[DFT-PBEsol] Zr2Ge (I4/mcm), (101) surface, 10.4 Å film: near-Fermi-level density of states (DOS, window half-width ≈ 0.2 eV) = 0.808 states/eV per atom
[DFT (r2SCAN)] HgBa2CuO4 (P4/mmm), neutral Li interstitial, 32-atom cell, from the pure elements: defect formation energy = -0.42 eV